First-principles data

| formula | space group | theory | remark | lowest optical phonon frequency at Γ (imaginary shown as negative) [1/cm] |
|---|---|---|---|---|
| AgAuSn | F-43m, cubic | PBEsol | - | 110.9 |
| ScRhCuAl | F-43m, cubic | SevenNet-0 (machine-learned potential) | - | 82.03 |
| Tl4SSe | C2/m, monoclinic | PET-OMat-S (machine-learned potential) | - | 15.30 |
| Zr2MoSi6 | C222, orthorhombic | PET-OMat-S (machine-learned potential) | - | 130.9 |
| Co2Ag2Cu3 | C2/m, monoclinic | EAM (force field) | doubtful: it relaxed to a cell whose proportions differ from the given one's by over 8% | 98.13 |
| Sc3RhAl3Si2 | P-62m, hexagonal | PBEsol | - | 164.1 |
| Au3Ag2In4 | P3m1, trigonal | PBEsol | - | 26.22 |
| Sc6ZnTe2 | P-62m, hexagonal | PET-OMat-S (machine-learned potential) | - | 81.45 |